At the DFT (PBEsol) level, a two-dimensional crystal of Ge<sub>2</sub>SSe shows an electron affinity of 3.39 eV.
According to DFT (PBEsol), a two-dimensional crystal of Ge<sub>2</sub>PBr (in-plane ε<sub>xx</sub> = ε<sub>yy</sub> = -1.2%) has an electron affinity of 4.35 eV.